| compound | case | method | remark | total energy relative to AbA Bc stacking [meV per unit cell] | vertical separation between the closest atomic planes of neighboring layers [Å] | electrostatic potential step Δφ across the slab (vacuum above minus below) [mV] |
|---|---|---|---|---|---|---|
| bilayer of boron phosphide on MoSSe (Se-Mo-S from the bottom) with its upper layer shifted 5/12 of the cell's long diagonal from AbA Ab stacking | sites lettered from the bottom, anions in capitals, strained to a common lattice, AbA Bc is at 1/3 | r2SCAN+rVV10 | not checked against measurements | 8.69 | 3.415 | -559.3 |